Calculated properties

When Va_Sb^{×} in In4P3Sb (space group #160) (32-atom cell, from the pure elements) is calculated with HSE06 (remark: doubtful: it includes the strain energy of another functional's geometry), the formation energy E_f is 1.73 eV.
We ran SevenNet-0 (machine-learned potential) on Al2SiTe (space group #122) and found that its second-order elastic constant C44 is 19.67 GPa, its νH is 0.357, its polycrystalline longitudinal sound velocity is 4.654 km/s, its transverse elastic wave velocity in the polycrystal is 2.193 km/s and its elastic Debye temperature θD is 243.7 K.
When Cl substituting for Se (next to 1 Mo and 2 V) in MoVSe4 (space group Pmma) (12.5% Cl) is calculated with LDA, the DOS within ~0.4 eV of EF is 0.397 states/eV per atom, the net magnetic moment of the simulation cell (spin only) is 0.000 μB and the largest local spin magnetic moment μ_spin is 0.000 μB.
When MnIr2Al3(110) (space group #123) (8.3 Å film) is calculated with PBEsol, the DOS within ~0.2 eV of EF is 0.451 states/eV per atom, the electron spin polarization in an energy window around EF is -13.52 % and the largest local spin magnetic moment μ_spin is 2.987 μB.
We ran PET-OMat-S (machine-learned potential) on MgScZr(100) (space group #129) (8.0 Å film) and found that its E_surf is 1.20 J/m2.
We ran optPBE-vdW on a (001) surface slab of MoPt6Ni5 (about 11 Å thick ({110} on the underlying tetragonal axes), with Fe for the outermost Ni) and found that its magnetic moment is 0.60 μB per atom.
When P_In^{×} in In2Ga2PAs3 (space group #115) (32-atom cell, from the pure elements) is calculated with PBEsol, the formation energy E_f is 2.08 eV.
When Ni substituting for Au in TiAu4 (space group C2/m) (1 in 24) is calculated with vdW-DF3-opt1, the DOS within ~0.4 eV of EF is 0.588 states/eV per atom.